## zirconium indium sulfide (Zr3InS) in Cmcm
r2SCAN results
mean interband ε2 from 800 to 2500 nm: 30

## Ba-Sr-Ca compound Ba2Sr6Ca in C2/m
r2SCAN results
plasma frequency: 1.90 eV
rms Fermi velocity: 3.38 ×10⁵ m/s
resistivity times mean free path: 51.4 ×10⁻¹⁶ Ω m²
lowest plasma frequency: 1.45 eV
highest plasma frequency: 2.22 eV
resistivity times mean free path along best axis: 35.9 ×10⁻¹⁶ Ω m²

## yttrium silver selenide (YAg5Se4) in Immm
r2SCAN+SOC results
r2SCAN gap with the coupling: 0.09 eV

## Zr-In-Al compound Zr3In3Al2 in P-62m
r2SCAN results
electrons per atom (filled shells, Zr 4d): 3.2
band centre from the Fermi level (filled shells, Zr 4d): -2.09 eV
electrons per atom (filled shells, In 5s): 1.0
band centre from the Fermi level (filled shells, In 5s): -6.26 eV
electrons per atom (filled shells, In 5p): 2.1
band centre from the Fermi level (filled shells, In 5p): -3.22 eV

## barium gallium antimonide (BaGaSb3) in Cc
r2SCAN+rVV10 results
distance to the next valence band: 0.19 eV

## Ni-Pt-Ga compound Ni3Pt4Ga2 in C2/m
r2SCAN results
remark: metallic, and in good metals electrons carry most of the heat
bulk over shear modulus: 3.54
longitudinal sound speed: 4.44 km/s
transverse sound speed: 2.01 km/s
mean sound speed: 2.27 km/s
Debye temperature: 284 K
minimum lattice thermal conductivity: 0.83 W/(m K)

## Ba-Pt-In compound BaPtIn6 in P4/mmm
r2SCAN results
shear modulus: 26.6 GPa
Young's modulus: 69.2 GPa
Poisson ratio: 0.30
density: 8.00 g/cm³
hydrostatic bulk modulus: 57.6 GPa
universal anisotropy index: 0.04

## Mg-Al compound MgAl3 in P6_3/mmc
r2SCAN results
mean Bader basin volume (Mg): 6.0 Å³
mean Bader basin volume (Al): 21.1 Å³

## C18H8BrClF2O3 in P-1
r2SCAN+rVV10 shifted to the HSE06 gap results
refractive index at long wavelengths: 1.86
electronic permittivity: 3.47
refractive index at 589 nm: 1.96
birefringence at long wavelengths: 0.257
birefringence at 589 nm: 0.352
Abbe number: 10

## Ca-Pt-Ga compound Ca3Pt7Ga2 in R-3m
r2SCAN results
interband ε2 (0.5 eV): 66
interband ε2 (0.75 eV): 55
interband ε2 (1 eV): 53
interband ε2 (1.25 eV): 44
interband ε2 (1.5 eV): 27
interband ε2 (2 eV): 20

## Ag5Br2PS4 in Amm2
r2SCAN results
electron mass (along b): 0.20 m_e
electron mass (along c): 0.27 m_e
electron mass (along a): 0.31 m_e

## barium cobalt ruthenium oxide (Ba2CoRuO6) in Cm
r2SCAN+U shifted to the HSE06 gap results
refractive index at long wavelengths: 2.53
electronic permittivity: 6.40
refractive index at 589 nm: 2.98
birefringence at long wavelengths: 0.143
birefringence at 589 nm: 0.439
onset of direct absorption at 1 per μm: 1.81 eV

## Ca-Sn-Bi compound Ca2SnBi6 in C2/m
r2SCAN+rVV10 results
nearest neighbours (Bi–Bi): 3.01 Å
nearest neighbours (Sn–Bi): 3.30 Å
nearest neighbours (Ca–Bi): 3.34 Å

## cesium lutetium copper sulfide (CsLu2CuS4) in Cmcm
HSE06 results
calculated band gap: 2.13 eV

## BaBrF5Pb2 in P4/nmm
r2SCAN shifted to the HSE06 gap results
onset of direct absorption at 1 per μm: 4.63 eV
calculated onset above band gap: 0.30 eV
onset of direct absorption at 10 per μm: 4.99 eV
direct absorption at 589 nm: 0.00 per μm
efficiency of an ideal solar cell 0.5 μm thick by direct absorption: 0.0 %

## Au3In2Ga in Cmcm
r2SCAN results
interband ε2 (0.5 eV): 78
interband ε2 (0.75 eV): 55
interband ε2 (1 eV): 37
interband ε2 (1.25 eV): 30
interband ε2 (1.5 eV): 29
interband ε2 (2 eV): 22